Calculations on CuK6O8Si2 (P-1) with r²SCAN yield a C44 of 30.2 GPa, a C55 of 19.4 GPa, a C66 of 22.0 GPa, a C14 of -1.6 GPa, a C15 of -2.8 GPa and a C16 of -2.1 GPa. With r2SCAN+rVV10, we obtain for silver copper gallium telluride (AgCu2GaTe4) (I-42m) a Vzz(Ag) of 1.41 ×10²¹ V/m², an electric field gradient asymmetry η at the silver nucleus of 0.00, a Vzz(Cu) of -0.15 ×10²¹ V/m², an electric field gradient asymmetry η at the copper nucleus of 0.00, a Cu quadrupolar coupling constant CQ (absolute value) of 0.787 MHz and a position of the highest-frequency peak in the copper NQR spectrum of 0.394 MHz.